Calculated properties

CaB2Se4 in I4/m, tetragonal by PET-OMAD-S (machine-learned potential) → K_0 29 GPa
TiZnPb2 in P4/mmm by DFT-PBEsol → K_0 73 GPa